(11-20) wurtzite ZnS surface [P6_3mc], 7.6 Å thick by LDA (remark: doubtful: it includes the strain energy of another functional's geometry) → E_surf 0.6 J/m^2
Ga2AlAs3 [Imm2], (010) surface, 6.0 Å film by r2SCAN → E_surf 0.8 J/m^2
(100) Ga2AlP2As surface [I-4m2], 5.9 Å thick by CHGNet 0.3.0 (machine-learned potential) → E_surf 0.4 J/m^2
Cd5S3Se2 [I-4m2], (100) surface, 6.3 Å film by PBEsol → E_surf 0.4 J/m^2
(010) CoWP surface [Pnma], 7.5 Å thick by LDA (remark: doubtful: it includes the strain energy of another functional's geometry) → E_surf 3.1 J/m^2
CdHg4Te5 [R3m], (11-20) surface, 4.6 Å film by PBEsol → E_surf 0.2 J/m^2
zinc-blende HgSe [F-43m], (110) surface, 4.4 Å film by PET-MAD-S 1.6 (machine-learned potential) → E_surf 0.2 J/m^2
(0001) CO2 surface [P3_121], 4.6 Å thick by PBE+D3(BJ) (remark: doubtful: it includes the strain energy of another functional's geometry) → E_surf -0.9 J/m^2
(110) Sc3Ga2N5 surface [I4/mmm], 6.6 Å thick by PET-OMat-S (machine-learned potential) → E_surf 0.9 J/m^2
(11-20) Al2O3 surface [R3m], 10.6 Å thick by PBE (remark: doubtful: it includes the strain energy of another functional's geometry) → E_surf 1.4 J/m^2 [measured: Al2O3 (phase not stated): mean surface energy 0.9 J/m²]
FeSi-type RuSi [P213], (001) surface, 9.5 Å film by PBE → E_surf 2.1 J/m^2
(11-20) In2GaPAs2 surface [P3m1], 6.3 Å thick by PBE → E_surf 0.5 J/m^2
zinc-blende AlAs [F-43m], (110) surface, 16.1 Å film by r2SCAN (remark: doubtful: it includes the strain energy of another functional's geometry) → E_surf 0.9 J/m^2
Ag3Al4 [R3m], (11-20) surface, 5.8 Å film by MACE-MPA-0 (machine-learned potential) → E_surf 0.8 J/m^2
(11-20) CdHg2S3 surface [P3m1], 8.3 Å thick by MACE-MPA-0 (machine-learned potential) → E_surf 0.2 J/m^2
(0001) phenacite-type Ge3N4 surface, 7.7 Å thick by PBE (remark: doubtful: it includes the strain energy of another functional's geometry) → E_surf 2.0 J/m^2
(100) PtCu2 surface [P2_1/m], 8.9 Å thick by r2SCAN → E_surf 1.9 J/m^2
(10-10) GaSe surface [P6_3/mmc], 16.3 Å thick by r2SCAN (remark: doubtful: it includes the strain energy of another functional's geometry) → E_surf 0.4 J/m^2
(100) orthorhombic PtSi surface, 11.2 Å thick by LDA (remark: doubtful: it includes the strain energy of another functional's geometry) → E_surf 1.9 J/m^2
(010) Mg5ZnO6 surface [Cmmm], 12.7 Å thick by r2SCAN → E_surf 1.1 J/m^2
CdHgZn3S5 [R3m], (11-20) surface, 7.8 Å film by rev-vdW-DF2 (remark: doubtful: it includes the strain energy of another functional's geometry) → E_surf 0.5 J/m^2
(11-20) GeSi3C3Sn surface [P3m1], 6.7 Å thick by PET-OMat-S (machine-learned potential) → E_surf 1.0 J/m^2
(110) Fe2Ni surface [I4/mmm], 8.6 Å thick by PET-OMat-S (machine-learned potential) → E_surf 2.5 J/m^2
BaHfO2 [R3m], (11-20) surface, 7.3 Å film by PBE (remark: doubtful: it includes the strain energy of another functional's geometry) → E_surf 0.0 J/m^2